DFT results

We ran r²SCAN, with independent particles on MnOsAl4 [P4/mmm] and found that its k_film(193 nm) is 2.86, its film refractive index at 193 nm is 1.94 and its thickness for OD 3 at 193 nm is 37 nm.

We ran r²SCAN+U on La2VO5 [Pnma] and found that its volume per atom is 15 Å3/atom.